Simulation summary

compound; symmetry; system; functional; remark; activation energy for migration along [010] neglecting zero-point energy [eV]; migration energy Em along [010] including r2SCAN ZPE [eV]
orthorhombic nickel silicide Ni2Si; No. 62; interstitial C (C_{i}) diffusion; PBEsol on rescaled r2SCAN geometries; not checked against measurements; 0.85; 0.81